DFT results

Calculations on Y5PtAu4 (101) (P4/mmm, tetragonal) (10.4 Å film) with DFT-LDA yield a computed band gap Eg of 0.0 eV. Calculations on Mn4BeSn7 (Cm, monoclinic) (close pair) with HSE06 hybrid DFT yield a density of states N(E) averaged over approximately EF ± 0.4 eV of 0.421 states/eV per atom, a spin polarization around the Fermi energy of -30.94 %, a net μ_spin per cell of 27 μB and a highest spin magnetic moment among all atomic sites of 3.741 μB.